We ran r²SCAN with HSE06 band edges on a silicon atom occupying an aluminum lattice site (Si_Al) in CaAl₂O(BO₃)₂ [R-3c] (in the growth that favours it most) and found that its ΔHf (EF = E_VBM + Eg/2) is -0.14 eV.